When the reaction Si2H6* → SiH3SiH2* + H* on Mo/Si-terminated tetragonal MoSi2(110) is calculated with r2SCAN+rVV10//rev-vdW-DF2 (remark: the same calculation in rev-vdW-DF2 missed its lab check; an adsorbate has partly split; it probably has a faster way to split), the activation barrier from the adsorbed reactant is 0.92 eV. We ran r2SCAN+rVV10//rev-vdW-DF2 on C2H4 on Ru(10-15) (remark: the same calculation in rev-vdW-DF2 missed its lab check on binding energies) and found that its harmonic free energy of adsorption at 10 Pa (200 °C) is -0.85 eV, its harmonic free energy of adsorption at 10 Pa (300 °C) is -0.60 eV and its harmonic free energy of adsorption at 10 Pa (400 °C) is -0.36 eV. When the band of the rock of CH3 bonded to Si (mixed with the wag of SiH2 bonded to C and Ge; Si-C stretch of CH3 bonded to Si; the lower in wavenumber of 2 such; one mode per cell) at the reacting site after the step SiH3CH3(g) → SiH2CH3* + H* (at the two atoms of one dimer (bare Ge and bare Ge)) on otherwise H-passivated Si(001)-(2×1) surface (computational cell 2.4 nm² in area) is calculated with rev-vdW-DF2 (remark: the product may have lower forms), the harmonic wavenumber is 653 cm-1. We ran HSE06-D3(BJ)//r2SCAN+rVV10 on the reaction O-H* + Ru(tmm)(CO)3 → O-Ru(CO)3(tmm·H)* (Ru(tmm)(CO)3 = tricarbonyl(trimethylenemethane)ruthenium) at a full inhibitor layer of aniline (bound by aniline + OH* → C6H6N* + H2O; 4.2 per nm²), less one molecule per cell, on OH-covered Cu2O(100) (5.6 bridging OH per nm²), a model for native Cu oxide (1.43 nm² of surface per supercell) (remark: not checked against measurements) and found that its reaction energy (from the separated reactants to the adsorbed products) is 1.00 eV.